According to DFT-HSE06, orthorhombic Nb2Pd3 (Immm) (uniaxially strained by +3% along [010]) has a volume of 15.8 Å³/atom.